Task: estimate the r²SCAN+rVV10 result for adsorbed CF2 on a hydroxylated α-Al2O3(0001) slab with 5.1 terminal OH and 5.1 bridging OH per square nanometre (molecularly adsorbed at 0.73 per nm²) (remark: at best metastable, as a reacted form is lower in r2SCAN+rVV10; a bond of the surface opens).
Answer: shortest bond length between an C atom of the adsorbate and an Al atom of the surface 2.01 angstrom, shortest bond length between an C atom of the adsorbate and an O atom of the surface 1.38 angstrom, length of the shortest O-H···F H-bond, measured from the surface H atom to the acceptor 1.53 angstrom and largest change in C–F bond distance upon adsorption 0.150 angstrom

Task: estimate the harmonic transition-state theory on r²SCAN+rVV10//rev-vdW-DF2 result for the reaction Ru(dmbd)(CO)3* → Ru(CO)3* + dmbd* on Al-terminated RuAl(100) precovered with 1.9 CH3CH(CH2)CH3 per nm² (1.61 nm² cell, dmbd: 2,3-dimethylbutadiene) (remark: the same calculation in rev-vdW-DF2 missed its lab check on clean surfaces' barriers; any barrier to entering the layer is left out; DFT didn't follow the whole path; may be too fast, as any rise to the separated fragments isn't counted).
Answer: log10 of the reactive sticking probability at 300 °C, assuming no blocking by the layer 0.0

Task: estimate the HSE06 on r²SCAN geometries result for GaAs (F-43m) with Sn replacing 3.12% of the As atoms (6.9×10²⁰ cm⁻³) (periodically repeated neutral dopants, lattice constants fixed at the undoped r2SCAN values, no SOC) (remark: not checked against measurements).
Answer: impurity scattering potential for holes (rms matrix element times cell volume) at q = 0.55 Å⁻¹ and 0.27 eV from the valence band edge 160 eV Å³

Q: What does binary-encounter-Bethe (BEB) theory on Hartree-Fock orbitals with an ωB97M-V threshold give for gaseous SeMe(NiPr2) (name: (diisopropylamido)(methyl)selenium) (remark: not checked against measurements)?
A: The Maxwellian EII rate coefficient at kT_e = 2 eV is 9.6e-16 m³/s, the Maxwellian EII rate coefficient at kT_e = 3 eV is 6.2e-15 m³/s, the Maxwellian EII rate coefficient at kT_e = 5 eV is 3.6e-14 m³/s and the Maxwellian EII rate coefficient at kT_e = 10 eV is 1.8e-13 m³/s.

Q: What does r²SCAN + T-matrix and Boltzmann transport give for the point defect Mn_In in bixbyite indium(III) oxide (space group Ia-3, cubic) (In(C2) site, +1 charge state, 3 unpaired electrons, without free-carrier scattering, defect density 1×10^20 cm^-3) (remark: this method missed its lab check on dopants that give free carriers; leaves out scattering by the defect's spin or reorientation)?
A: The average phonon-defect scattering rate at 0.5 THz due to the mass difference only is 0.0042 ns⁻¹, the average phonon-defect scattering rate at 1 THz due to the mass difference only is 0.064 ns⁻¹, the average phonon-defect scattering rate at 1.5 THz due to the mass difference only is 0.32 ns⁻¹, the average phonon-defect scattering rate at 2 THz due to the mass difference only is 1.0 ns⁻¹, the average phonon-defect scattering rate at 3 THz due to the mass difference only is 5.5 ns⁻¹ and the average phonon-defect scattering rate at 4 THz due to the mass difference only is 22 ns⁻¹.

Task: estimate the DD-RSH-CAM result for O on Sb's site in Al4Sb3As (space group P-43m) (an ordered alloy) (remark: this method missed its lab check).
Answer: q_max (stable charge states) 1 e and minimum stable charge state -1 e

Q: What does r²SCAN+rVV10 give for the band of the wag of CH2 bonded to C and S (mixed with the rock of CH3 bonded to C; one mode per cell) at the reacting site after the step EtSH → SEt* + H* (EtSH dissociates at a bond to H) on pristine Co(0001) (0.8 nm² surface cell) (remark: not checked against measurements; the product may have lower forms)?
A: The out-of-plane IR intensity per cell is 12 km/mol.

Task: estimate the PBEsol on r²SCAN+rVV10 geometries result for a vacancy of O at the 180° domain wall on (010) in polar orthorhombic (Pca21) Hf0.5Zr0.5O2 (with the tetragonal pattern kept and the polar layers in register, cations ordered in planes that alternate along c, at -2% biaxial strain across the polar axis, charge 0, defect at (0.25, 0.75, 0.25) of the non-polar parent's cell, 3-fold O site, one defect per 53 Å² of wall, wall moving with oxygen staying in its cation tetrahedron) (remark: not checked against measurements).
Answer: energy barrier for the domain wall to step through the defect in the easier direction 0.126 eV, energy barrier for the domain wall to step through the defect in the harder direction 0.176 eV, ΔE_barrier for the DW to pass the defect, overall, easier direction 0.224 eV, overall activation energy for the domain wall to cross the defect, harder direction 0.232 eV and domain-wall propagation barrier in the absence of the defect, at equal wall area 0.129 eV

Q: What does HSE06+D3(BJ) give for an O vacancy near the interface of amorphous HfO2 on monolayer WSe2 (2.0 Å deep in the a-HfO2 layer measured from interface 1, bonded to 3 Hf) (remark: one site in one model; one charge is only metastable; the defect moves or rebonds away from this site; includes a wider rearrangement of the stack; a lower structure may be missing; this method missed its lab check; includes rebonding)?
A: The vertical +1→+2 CTL above the VBM of 1L WSe2 is 0.17 eV, the Franck-Condon relaxation energy in charge state +2 after the vertical transition from +1 is 1.91 eV and the ΔQ between the relaxed geometries of charge states +2 and +1 is 19.3 amu^½ Å.

Q: What does r²SCAN+rVV10 give for the reaction H2 → H* + H* (dissociative adsorption) on bare monoclinic-phase HfO2(-111) (cell area 1.31 nm²)?
A: The E_HOMO − E_vac of the slab before the reaction step is -6.86 eV, the E_LUMO − E_vac of the slab before reaction is -2.34 eV and the outward dipole moment of the cell at the transition state relative to the unreacted surface is -0.07 e Å.

Task: estimate the harmonic transition-state theory on optB88-vdW//rev-vdW-DF2 result for the reaction Al(CH3CH(CH2)CH3)(hfac)* → Al(hfac)* + CH3CH(CH2)CH3* on Al/Cu-terminated η2-CuAl(001) (axes b < c < a) (hfac: hexafluoroacetylacetonate) (remark: the same calculation in rev-vdW-DF2 missed its lab check on barriers).
Answer: log10 k_fwd (s⁻¹) at 200 °C -7.0, log10 k_fwd (s⁻¹) at 300 °C -3.5, log10 k_fwd (s⁻¹) at 400 °C -1.0 and log10(k_rev/s⁻¹) at 300 °C, per site at unit coverages 1.2

Q: What does RPBE//r²SCAN+rVV10 give for the etch step (*O)3Si(NH2) + HF(g) + NH3(g) → (*O)2SiF(NH2) + *OH + NH3(g) (HF breaking the Si-O back bond, with NH3 as the proton's relay) on α-cristobalite SiO2(101) at 4.9 NH2/nm² (cell area 1.63 nm²) (remark: r2SCAN+rVV10 missed its lab check on barriers; the surface is metastable, as it has a lower form)?
A: The backward barrier from the surface-bound products is 0.12 eV.

Q: What does DD-PBE0 on HSE06 geometries give for the Ge_Al–O_N center in aluminum nitride (AlN) (charge +1, spin 1/2, about Cs symmetry, nucleus: N with 1 Ge at 1.90 Å and 3 Al at 1.90 to 1.93 Å, 1.9 Å from the atom with the most spin) (remark: this charge is never the stable one)?
A: The isotropic hyperfine parameter A_iso of ¹⁴N is 29.5 MHz, the ¹⁴N anisotropic hyperfine constant b (A∥ = a + 2b) is 5.48 MHz, the quadrupolar coupling constant CQ for nitrogen-14 is 1.80 MHz and the N↑ − N↓ in the atom's Voronoi cell is 0.108 electrons.

Q: What does r²SCAN with HSE06 band edges give for the point defect Ir_Ga in gallium(III) arsenide (GaAs) (remark: unreliable, as a larger cell changes the relaxation energy greatly)?
A: The E_rel (e⁻ capture at q = +1) is 0.25 eV.

Task: estimate the PBEsol on rescaled r²SCAN geometries (VASP) result for interstitial Cu atom at an intrinsic stacking fault (ISF) on (111) in aluminum antimonide (AlSb) (space group F-43m, cubic) (charge state +1) (remark: not checked against measurements; uncertain by about 0.005 eV from the potential step across the fault).
Answer: minimum segregation energy over sites in the planar fault, for the side of the polar fault on which the defect has the lower energy, negative if bound to the fault -0.066 eV

Task: estimate the optB88-vdW//rev-vdW-DF2 result for CH3CCH on Al-terminated ZrAl3(110) with the ZrAl₃-type (D0₂₃) structure (remark: the same calculation in rev-vdW-DF2 missed its lab check on binding energies).
Answer: harmonic ΔG_ads at 200 °C, 10 Pa -1.03 eV, harmonic ΔG_ads at 300 °C, 10 Pa -0.76 eV and harmonic ΔG_ads at 400 °C, 10 Pa -0.50 eV

Q: What does TASK on r²SCAN geometries give for ZnTe (F-43m) with Li replacing 1.56% of the Zn atoms (2.8×10²⁰ cm⁻³) (periodically arranged neutral impurities, cell dimensions from r2SCAN+rVV10 for the undoped crystal, no spin-orbit interaction) (remark: the same calculation in HSE06 missed its lab check)?
A: The Moss–Burstein shift from rigid-band doping of the pure host to the same hole concentration is 0.199 eV, the hole optical mass from rigid-band filling of the pure host to the same carrier concentration is 0.507 m₀ and the unscreened ħω_p (undoped host, rigid bands, same hole concentration) is 0.869 eV.

Task: estimate the LAK on r²SCAN geometries result for an O atom (bonded to 2 In and 1 Ga at 1.85 to 2.13 Å) in amorphous In-Ga-Zn-O (In:Ga:Zn = 10:1:1) (quenched, defect-free, sample ID 6) (remark: such values missed their lab check; a learned potential made the glass).
Answer: ¹⁷O quadrupole coupling constant (C_Q) 4.37 MHz

Task: estimate the DFT-r2SCAN result for the 12 non-hydroxyl O atoms (those within 4 Å of the defect) at interstitial H (charge +1; as a hydroxyl; nearest metals Ga at 2.3 Å, Zn at 2.3 Å, Ga at 2.6 Å, Ga at 2.7 Å and Ga at 2.8 Å) in a-GaZnO (Ga:Zn = 5:1) (remark: not checked against measurements; a learned potential made the glass; includes a lasting rearrangement of the glass; without the cell's charged background, about 0.2 eV higher per unit of positive charge).
Answer: average initial-state O 1s core-level binding energy shift relative to the same atoms in the defect-free structure 0.07 eV

Task: estimate the DFT-HSE06 result for the Zn_Sn–H_i center in rutile stannic oxide (space group P4_2/mnm, tetragonal) (charge 0, spin 1/2, about C1 symmetry, nucleus: O with 2 Sn at 2.15 to 2.16 Å and 1 Zn at 2.35 Å, with the most spin).
Answer: isotropic ¹⁷O HFCC -50.6 MHz, axial component of the ¹⁷O hyperfine tensor, (A∥ − A_iso)/2 -134 MHz, ¹⁷O CQ -14.1 MHz, electric field gradient asymmetry parameter 0.41, N↑ − N↓ in the atom's Voronoi cell 0.925 electrons and site-projected net spin of s character (PAW sphere) 0.013 electrons

Task: estimate the PBEsol ΔSCF on r²SCAN+rVV10 geometries result for a Ru atom (bonded to 6 C, and to 4 W of the surface) of intact adsorbed Ru(EtCp)2 on bare W(110) surface (surface coverage 0.88 nm⁻²) (remark: its lab check passed, but had no case like this; partly dissociated, with a bond stretched by over 18%; its calibration, in a metal, may not carry over; less sure for a transition metal in a compound).
Answer: BE(Ru 3d5/2) relative to the Fermi edge with single-line experimental calibration 279.94 eV

Q: What does DFT-HSE06 give for interstitial O near the interface of SiO2 on Si0.5Ge0.5(001) strained to Si (0.9-Å depth in Si0.5Ge0.5 relative to interface 2, 2 Si first neighbours at q = 0 versus 2 at q = -2) (remark: one site in one model; its depth differs with its charge)?
A: The spin-only total magnetic moment of the supercell, charge state -2 is 0.00 μ_B, the d_min of the O atom (bond to Si, q = -2) is 1.601 angstrom and the partial charge of the oxygen atom from intrinsic atomic orbitals, charge state -2 is -0.94 e.

Task: estimate the PBE0-D3(BJ)//ωB97X-D3(BJ) result for gas-phase ligand exchange between Ti(CH3)Br3 and Al(CH3)3 to form Ti(CH3)2Br2 and Al(CH3)2Br (remark: not checked against measurements).
Answer: reaction enthalpy ΔHr (298 K) 4.8 kJ/mol

Q: What does r²SCAN on r²SCAN+rVV10 geometries give for intact adsorbed PH3 on pristine In0.5Ga0.5As (110) facet (surface coverage 0.69 nm⁻²) (remark: the alloy is an ordered stand-in)?
A: The vacuum-level shift upon adsorption (vs. the adsorbate-free surface) is -0.49 eV.